clean Ru(0001) compared with amorphous HfO2 with an OH density of 6.7 nm⁻², initial uptake of HfI4 after the inhibitor butylphosphonic acid (100 Pa; a layer with a one-molecule gap in each cell wherever it stays), precursor partial pressure 10 Pa / transition-state theory on rev-vdW-DF2//r2SCAN+rVV10 (no better than guessing on published processes) (remark: this method missed its lab check on sticking probabilities; first steps on ideal surfaces, not a film's selectivity; one patch of a glass that a learned potential made; this approach missed its lab check on selectivity; uptake on HfO2 may be too high; uptake on Ru(0001) is rough) / log10 of the Ru(0001)/HfO2 uptake rate ratio at 150 °C -17.6 / log10 of the Ru(0001)/HfO2 uptake rate ratio at 250 °C -14.3